We ran DFT (LDA) on MnSi (space group P2₁3, #198) (on the lattice of RhSi) and found that its net moment is 0.65 μB per atom. Experimentally, unstrained MnSi (P213) has a saturation moment per atom of 0.2 μB (magnetization measurement). We ran PBE+U on CaCuFeF₇ (space group C2/c, #15) and found that its net moment is 0.00 μB per atom. When Fe₂PtPd (space group Cmmm, #65) (at 2 GPa) is calculated with DFT (LDA), the net moment is 1.59 μB per atom. We ran DFT (LDA) on ErZnPb (space group F4̄3m, #216) (-1.5% biaxial strain in the (001) plane) (remark: not the ground state) and found that its net moment is 0.74 μB per atom. When CaZn3Mn4O12 (space group Im-3) is calculated with PBE+U, the net moment is 0.60 μB per atom. We ran DFT (r2SCAN) on hcp Ni (spins ferromagnetic) and found that its net moment is 0.68 μB per atom. Experimentally, Ni (fcc, Fm-3m) has a saturation moment per atom of 0.6 μB. When Ta₂Cr₂TiC₅ (space group I4/mmm, #139) (on the lattice of Ta2W2TiC5) is calculated with LAK, the net moment is 0.50 μB per atom. When Lu₄FeGe₈ (space group Pmm2, #25) is calculated with DFT-PBE, the net moment is 0.07 μB per atom. When NaMn₂Ga₃O₈ (space group Pmna, #53) is calculated with DFT (r2SCAN), the net moment is 0.00 μB per atom. When Mn5Co4Pd (space group P4/mmm) is calculated with revTPSS, the net moment is 2.12 μB per atom. We ran DFT-PBEsol on a sheet of VSnS₄ (-2% biaxial strain in its plane) and found that its net moment is 0.09 μB per atom. We ran rSCAN on MnPSe3 (space group R-3) (at 2 GPa) and found that its net moment is 0.00 μB per atom. When NiO (space group Cmce, #64) (on the lattice of SnO) is calculated with rVV10, the net moment is 1.00 μB per atom. When Fe₃Co₁₀Pt (space group P3m1, #156) is calculated with DFT-PBEsol, the net moment is 1.66 μB per atom. When a sheet of GdYBr6 (+1% biaxial strain in its plane) is calculated with DFT-PBE, the net moment is 0.88 μB per atom. We ran DFT (r2SCAN) on NaVSiO₄ (space group Cmcm, #63) and found that its net moment is 0.00 μB per atom. We ran rSCAN on CoAg (space group P-6m2) (on the lattice of CoCu) and found that its net moment is 0.85 μB per atom. When ZrNbMn (space group Imma, #74) (+1.6% uniaxial strain along [001]) is calculated with PW91, the net moment is 0.00 μB per atom. When TlInV4O9 (space group C2/m) is calculated with PBE+U, the net moment is 0.27 μB per atom. We ran DFT-PBEsol on Fe₃GaO₆ (space group R3, #146) (-1% biaxial strain in the (0001) plane) and found that its net moment is 0.50 μB per atom. We ran PBEsol+U on CdCoF₄ (space group Cmmm, #65) and found that its net moment is 0.50 μB per atom. We ran DFT-PBEsol on W2CoAl5 (space group P4/mmm) (+1.5% uniaxial strain along [100]) and found that its net moment is 0.20 μB per atom. We ran DFT (r2SCAN) on Cd₂Mn₂Nb₂O₉ (space group P3̄c1, #165) and found that its net moment is 0.00 μB per atom. We ran DFT-PBEsol on ErNbMo₂ (space group P2/m, #10) and found that its net moment is 0.68 μB per atom.